Calculated properties

Within finite-field PBEsol, those unreacted N-H bonds that were held in place (23 per cell) around the step N-H* + B2H6 → N-B2H5* + H2 on β-Si3N4(0001) with 6.0 NH2 and 6.0 NH per nm² (1.5 nm² cell) (remark: not checked against measurements; each bond is taken as a local mode) is found to have a summed infrared intensity of their stretches (before the step, field normal to the surface) of 214 km/mol.
Within finite-field PBEsol, those unreacted O-H bonds that were held in place (3 per cell) around the step O-SiMe3* + [AlMe2(OiPr)]2 → O-Al2Me3(OiPr)2* + SiMe4 (earlier: SiMe3(NMe2) binds at O-H and loses NMe2 as HNMe2) on α-cristobalite SiO2(101) with a single-silanol density of 4.9 nm⁻² (cell area 1.6 nm²) (remark: not checked against measurements; each bond is taken as a local mode) is found to have a summed infrared intensity of their stretches (before the step, field normal to the surface) of 30 km/mol.